First-principles data

HSE06 on r²SCAN geometries predicts that an O atom (of a hydroxyl; neighbours In at 2.19 Å (which has 6 O), In at 2.21 Å (6 O), In at 2.26 Å (6 O); H at 1.021 Å; 1.02 Å from the defect) at interstitial H (charge +1; as a hydroxyl; nearest metals Ga at 2.5 Å, Ga at 2.6 Å, In at 2.6 Å, In at 2.7 Å and In at 2.7 Å) in amorphous InGaZnO4 (cooled at 3 K/ps) (remark: such values missed their lab check; a learned potential made the glass) has a quadrupole coupling C_Q of ¹⁷O of -2.72 MHz and a field-gradient asymmetry η of 0.16.